Computed values

Crystal; Space group; Case; Method; Remark; Result; observed
Hf1 Pt2 Se5 Te1; Cm, No. 8; -; PET-OMat-S (machine-learned potential); doubtful: it relaxed to a cell whose proportions differ from the given one's by over 8%; lowest ω_opt(Γ) (< 0 if imaginary) 44.71 1/cm; -
Pb3S2Se; I4/mmm; I substituting for Se, 1 in 5; r2SCAN+rVV10; -; energy of substitution 0.81 eV; -
rock-salt NaF; Fm3̄m, No. 225; (001) face, 11.7 Å film; HSE06@PBE; -; CBM depth below vacuum 0.94 eV; -
Al1 Cu1 Hf1 O6 Ti1; R3, No. 146; -; DFT (r2SCAN); doubtful: it includes the strain energy of another functional's geometry; alloy formation enthalpy from the R3 parent compounds CuAlTi₂O₆ and CuAlHf₂O₆ 9.882 meV per atom; -
IrO2; -; sheet; DFT (r2SCAN); -; "unit-cell parameter a 3.128 angstrom; distance between the outermost atomic planes 1.805 angstrom"; -
In3Ga3S2Se4; Cm; sheet, 1 layer; HSE06@PBE; -; CBM depth below vacuum 3.91 eV; -
Co1 Cu1; P6̄m2, No. 187; (112̄0) face, 6.1 Å film; DFT (PBE); -; magnetic moment 0.88 Bohr magnetons per atom; -
ordered GaP₀.₈₇₅As₀.₁₂₅; F4̄3m, No. 216; Si_P (site 2 of 2), 7.14% Si; DFT (PBEsol); doubtful; "total spin magnetic moment of the cell 0.002 Bohr magnetons; max. atomic spin moment ms 0.000 Bohr magnetons"; -
SnGeSe2; Pmc21; -; rev-vdW-DF2; -; theoretical bandgap energy 0.62 eV; -
Hf1 Se6 Ti1 Zr1; P3m1, No. 156; V_Se⁰ (site 6 of 6), 36-atom cell, from the pure elements; PBE+D3(BJ); -; formation enthalpy 2.76 eV; -
Te2GeO6; P21/c; (010) surface, 10.3 Å film; SevenNet-0 (machine-learned potential); -; surface energy σ 0.64 J m-2; -
Co6 Mo1 Ta1; P4/mmm, No. 123; Nb_Mo, 1 in 4; DFT (PBE); -; "electronic DOS in a window of about ±0.4 eV centered on the Fermi energy 0.991 states/eV per atom; near-EF spin polarization -0.92 %; total spin magnetic moment of the cell 0.786 Bohr magnetons; max. atomic spin moment ms 0.054 Bohr magnetons"; -
Al2 Bi2 Cl8 Cu2 S3; P6₃/m, No. 176; 2D form, 2 layers; PBE+D3(BJ); -; CBM depth below vacuum 4.91 eV; -
Cd1 Mn1 Te2; P3̄m1, No. 164; (112̄0) face, 4.1 Å film; DFT (PBEsol); -; ionization potential 5.11 eV; -
Al1 As1 Bi1 In1; R3m, No. 160; (112̄0) face, 15.6 Å film; DFT (r2SCAN); -; surface energy σ 0.49 J m-2; -
Al2 Lu1 O6 Sc1; P3̄m1, No. 164; N_O (site 1 of 3), 1 in 18; DFT (r2SCAN); -; energy of substitution 6.10 eV; -
In3 Te4; R3̄m, No. 166; -; DFT-LDA; -; average volume per atom 29.6 A^3/atom; -
In1 Sb1 Se1 Te2; R3m, No. 160; -; LDA+SOC; -; theoretical HOMO-LUMO gap 0.000 eV; -
Ag3 Al1; Pmmn, No. 59; (100) face, 4.6 Å film; DFT-LDA; doubtful; electronic DOS in a window of about ±0.2 eV centered on the Fermi energy 0.464 states/eV per atom; -
Ge2 Sn1; P3m1, No. 156; (112̄0) face, 8.5 Å film, hydrogen-capped; DFT (PBEsol); -; excess energy per unit surface area vs. the bulk and free H₂ molecules 0.353 J m-2; -
fluorite-type CoSi₂; -; (110) face, 11.3 Å film; DFT (PBE); -; work function 4.93 eV; CoSi2 (Fm-3m): work function 4.55 eV (polycrystal)
C1 Si3; R3̄m, No. 166; -; AM05; -; electronic DOS in a window of about ±0.4 eV centered on the Fermi energy 0.171 states/eV per atom; -
ordered Mg₂Ge₀.₅Si₀.₅O₄; P3m1, No. 156; V_O⁰ (site 1 of 4), 28-atom cell, from the pure elements; MACE-MPA-0 (machine-learned potential); -; formation enthalpy 4.48 eV; -
Sr2RuFeO6; Fm-3m; -; TPSS; "not the ground state; doubtful"; "electronic DOS in a window of about ±0.4 eV centered on the Fermi energy 0.669 states/eV per atom; near-EF spin polarization 35.90 %; max. atomic spin moment ms 1.604 Bohr magnetons"; -